When Sb incorporated on the Ge sublattice (Sb_Ge) in zinc-blende Ge0.5Si0.5 (ordered model, charge +1) is calculated with r²SCAN, the Sb–Si distance to the 4 nearest Si neighbors is 2.57 Å and the Sb–Si bond-stretching force constant (4 nearest Si neighbours) is 6.8 eV/Å².